## Al(C2H5)3Cl(a) → Al(C2H5)2Cl(a) + C2H5(a) at the Al-terminated NiAl(100) surface
harmonic transition-state theory on rev-vdW-DF2 results
remark: this method missed its lab check on barriers
log₁₀ of the forward rate constant k_f (s⁻¹) at 200 °C: 9.3
log₁₀ of the forward rate constant k_f (s⁻¹) at 300 °C: 9.9
log₁₀ of the forward rate constant k_f (s⁻¹) at 400 °C: 10.3
log10 of the reverse reaction rate per site in s⁻¹ at unit coverages and 300 °C: 1.5